First-principles data

| compound | system | method | remark | S_gas − S_solid at 298 K and 1 bar [J/(mol K)] |
|---|---|---|---|---|
| solid C2H9B3Cl2N4 (SMILES CN(C)B1NB(Cl)NB(Cl)N1) | molecular crystal, space group P-1, 4 formula units per primitive cell | rev-vdW-DF2 | this method missed its lab check on differences between like compounds; probably too high, as the crystal has no thermal expansion or disorder; a very soft mode may overstate the entropy and pressure | 204 |
| V(C5H5)2F (solid) | P2/c molecular crystal with 4 formula units in the primitive unit cell | rev-vdW-DF2 | this method missed its lab check on differences between like compounds; probably too high, as the crystal has no thermal expansion or disorder | 204 |